Computed values

* As₂Ca₄Cs₃RbSb₂ (I4mm): r²SCAN average electronic part of the relative permittivity 5.485, mean long-wavelength refractive index 2.342
* I₃Li₂Tl (P4̄m2), under 4 GPa: GGA-PBEsol average electronic part of the relative permittivity 5.051, mean long-wavelength refractive index 2.247, birefringence (ne − no) -0.109, lowest ω_opt(Γ) (< 0 if imaginary) 11.60 cm⁻¹